Compound	Space group	Case	Method	Remark	γ_surf [J m-2]
WPd₅Cu₄	No. 123	(110) surface plane, film 3.9 angstroms in thickness	r2SCAN	-	1.88
NaFeGe₂O₆	No. 15	(110) surface plane, film 13.1 angstroms in thickness	r2SCAN+rVV10	not the ground state; doubtful: it includes the strain energy of another functional's geometry	0.87
Pb₂SnS₃	No. 59	(010) surface plane, film 12.4 angstroms in thickness	r2SCAN	-	0.18
AgInSn	No. 216	(110) surface plane, film 11.7 angstroms in thickness	PBEsol	-	0.64
alpha-Nb₂C	No. 62	(010) surface plane, film 4.6 angstroms in thickness	PBEsol	-	3.24
MnNiF₆	No. 148	(112̄0) surface plane, film 7.4 angstroms in thickness	LDA+U	doubtful: it includes the strain energy of another functional's geometry	1.34
HfZrCTe	No. 164	(112̄0) surface plane, film 8.7 angstroms in thickness	HSE06	doubtful: it includes the strain energy of another functional's geometry	1.72
InSbTe₄	No. 12	(100) surface plane, film 11.1 angstroms in thickness	mBEEF	doubtful: it includes the strain energy of another functional's geometry	0.10
Ca₂Cu₂Ga	No. 71	(100) surface plane, film 8.5 angstroms in thickness	mBEEF	doubtful: it includes the strain energy of another functional's geometry	0.86
Pd₈Si₂P	No. 12	(110) surface plane, film 3.9 angstroms in thickness	PET-OMat-S (machine-learned potential)	-	1.32
Mn₅ZnGa₂	No. 139	(100) surface plane, film 3.8 angstroms in thickness	r2SCAN+SOC	doubtful: it includes the strain energy of another functional's geometry	1.53
Ti₂Mo₃Si₃	No. 72	(010) surface plane, film 9.7 angstroms in thickness	vdW-DF3-opt1	doubtful: it includes the strain energy of another functional's geometry	2.81
Ba₃Pt₇Ga₂	No. 12	(100) surface plane, film 4.6 angstroms in thickness	HSE06	doubtful: it includes the strain energy of another functional's geometry	0.93
Ca₂CuF₈	No. 12	(100) surface plane, film 4.4 angstroms in thickness	GAM	doubtful: it includes the strain energy of another functional's geometry	0.55
SrHSBr	P63mc	(11-20) surface, 4.7 Å film	HSE06	doubtful: it includes the strain energy of another functional's geometry	0.25
TiCuAl₂	No. 166	(112̄0) surface plane, film 7.1 angstroms in thickness	EAM (force field)	-	1.33
Sc₃PdGe₃	No. 12	(100) surface plane, film 9.5 angstroms in thickness	HSE06	doubtful: it includes the strain energy of another functional's geometry	1.54
Mg₂PbF₆	No. 162	(112̄0) surface plane, film 10.6 angstroms in thickness	PBEsol	-	0.56
PdNi₂Si₄	No. 166	(101̄1) surface plane, film 12.6 angstroms in thickness	SevenNet-l3i5 (machine-learned potential)	-	1.04
Y₃Al	No. 221	(311) surface plane, film 8.5 angstroms in thickness	r2SCAN	-	1.16
D1a MoNi₄	-	(101) surface plane, film 8.9 angstroms in thickness	PBEsol	-	3.12
NiBiSe	P213	(001) surface, 12.3 Å film	LDA	doubtful: it includes the strain energy of another functional's geometry	0.70
La6Ag5Al	Cmmm	(100) surface, 7.9 Å film	optPBE-vdW	doubtful: it includes the strain energy of another functional's geometry	0.87
MgNb₂S₄	No. 58	(100) surface plane, film 5.7 angstroms in thickness	PBEsol	-	1.29
LaBiO2Te	I4mm	(100) surface, 8.1 Å film	HSE03	doubtful: it includes the strain energy of another functional's geometry	0.68
chalcopyrite CuGaSe₂	-	(110) surface plane, film 7.9 angstroms in thickness	PET-MAD-S 1.6 (machine-learned potential)	-	0.43
LaUAs₂	No. 123	(110) surface plane, film 11.8 angstroms in thickness	PBEsol	-	0.82
Y₂ScRh₃	No. 65	(010) surface plane, film 14.1 angstroms in thickness	PET-OMat-S (machine-learned potential)	-	1.10
CaAu₂GaAl	No. 119	(100) surface plane, film 8.3 angstroms in thickness	SevenNet-0 (machine-learned potential)	-	0.63
NiCuF6	R-3	(11-20) surface, 9.7 Å film	PBEsol	-	0.73
CaAg₂SiSe₄	No. 23	(100) surface plane, film 10.6 angstroms in thickness	SevenNet-0 (machine-learned potential)	doubtful: the cells may differ in a second way, such as a distortion that only some of them made, so their differences needn't come from the stated change	0.18
K₂Pb₂Ge₂O₇	No. 147	(101̄0) surface plane, film 15.0 angstroms in thickness	r2SCAN+rVV10	-	0.79